{"compound": "ZB gallium arsenide", "system": "nearest-neighbor Ga_As–Zn_Ga pair", "method": "HSE06 hybrid DFT", "E_bind for p-type limit, EF = Ev (energy cost of separating the pair) [eV]": 0.82, "E_bind for EF = Ev + Eg/2 (energy cost of separating the pair) [eV]": 0.38, "E_bind for n-type limit, EF = Ec (energy cost of separating the pair) [eV]": -0.86, "E_bind for neutral pair from neutral constituents (energy cost of separating the pair) [eV]": 0.93}
{"compound": "o-hafnium oxide", "space_group": "Pca21", "system": "nearest-neighbor Al_Hf–Al_Hf pair", "method": "HSE06 hybrid DFT", "E_bind for EF = Ev + Eg/2 (energy cost of separating the pair) [eV]": 0.13, "E_bind for n-type limit, EF = Ec (energy cost of separating the pair) [eV]": 0.13}
{"compound": "ordered Hf0.5Zr0.5O2", "space_group": "Pc", "system": "nearest-neighbor Mg_Hf–Mg_Hf pair, ordered arrangement of the alloy atoms", "method": "r2SCAN meta-GGA", "remark": "the host may rearrange around Mg_Hf–Mg_Hf(0); the host may rearrange around Mg_Hf(0)", "E_bind for (Mg_Hf–Mg_Hf)^{0} from Mg_Hf^{0} + Mg_Hf^{0} (energy cost of separating the pair) [eV]": 1.88}
{"compound": "c-boron nitride", "system": "nearest-neighbor S_N–V_B pair", "method": "HSE06 hybrid DFT", "remark": "v_B(-3) may not be converged", "E_bind for (S_N–V_B)^{2-} from S_N^{+} + V_B^{3-} (energy cost of separating the pair) [eV]": 4.39}